DFT results

* trigonal LiCo2H2 in P-3m1: GGA-PBEsol energy of formation -0.1 eV per atom
* tetragonal KTlOF2 in P4/mmm: r²SCAN energy of formation -1.9 eV per atom
* triclinic LiFe(AsO4)F in P-1: r²SCAN+U energy of formation -2.0 eV per atom
* triclinic P2O2NH7 in P1: r²SCAN+D4 energy of formation -0.6 eV per atom
* tetragonal Pd8Au in I4/mmm: r²SCAN energy of formation 0.0 eV per atom
* tetragonal K5Cu3Br9 in I4mm: r²SCAN+rVV10 energy of formation -1.3 eV per atom
* cubic LuMgIrPd in F-43m: GGA-PBE energy of formation -0.7 eV per atom
* monoclinic Rb3TbS3 in C2/m: r²SCAN energy of formation -1.7 eV per atom
* orthorhombic Ta2NiP in Amm2: r²SCAN energy of formation -0.7 eV per atom
* InTeI in P21/c: rev-vdW-DF2 energy of formation -0.4 eV per atom
* BaSrCu5O8 in Pmmm: r²SCAN energy of formation -1.3 eV per atom
* hexagonal Lu2Rh9B6 in P6/mmm: r²SCAN energy of formation -0.7 eV per atom
* Li2MgS2 in P-4m2: r²SCANh energy of formation -1.5 eV per atom
* triclinic Cs2KOF in P-1: r²SCAN energy of formation -1.8 eV per atom
* triclinic (PHF2)(HPOF2) in P-1: r²SCAN+rVV10 energy of formation -1.8 eV per atom
* RbGeSb in P63mc, no spin: r²SCAN+rVV10 energy of formation -0.3 eV per atom